Simulation summary

Task: estimate the BEEF-vdW on rev-vdW-DF2 geometries result for an ordered monolayer of the aminosilane C15H33NSi (O-H* + R-SiMe2(NMe2) → O-SiMe2R* + HNMe2, R = undec-10-enyl) on hydroxylated α-Al2O3(0001), with 15.3 bridging OH per nm² (2.56 molecules per nm², 2 per cell) (remark: this kind of calculation missed its lab check; such changes were mostly too negative).
Answer: work function change upon coating (vacuum level shift, no band bending) 0.46 eV

Task: estimate the BEEF-vdW on rev-vdW-DF2 geometries result for an ordered monolayer of the thiol C8H18S (R-SH → RS* + ½ H2, R = octyl) on clean RuAl(110) surface (3.19 molecules per nm², 2 per cell) (remark: this kind of calculation missed its lab check; r2SCAN+rVV10's magnetism here may be an artefact; such changes were mostly too negative).
Answer: work function shift relative to the uncoated surface -0.94 eV

Q: What does rev-vdW-DF2 give for an ordered monolayer of the phosphonic acid C18H39O3P (R-PO(OH)2 → RPO3H* + ½ H2, R = octadecyl) on bare Pt(111) (5 molecules per nm², 1 per cell) (remark: this kind of calculation missed its lab check; such changes were mostly too negative; includes a rearrangement of the surface)?
A: The work function shift relative to the uncoated surface is -2.35 eV.

Task: estimate the optB88-vdW on rev-vdW-DF2 geometries result for an ordered monolayer of the phosphonic acid C11H25O3P (R-PO(OH)2 → RPO3H* + ½ H2, R = undecyl) on clean NiAl(110) surface (3.46 molecules per nm², 2 per cell) (remark: this kind of calculation missed its lab check; such changes were mostly too negative; noisy by about 0.05 eV).
Answer: work function shift relative to the uncoated surface -1.68 eV